{"compound": "Hf3Ta4C7", "space_group": "P-1", "system": "W substituting for Hf (site 2 of 2), 1 in 6", "method": "hybrid DFT (HSE06)", "density of states within about 0.4 eV of the Fermi energy [states/eV per atom]": 0.239}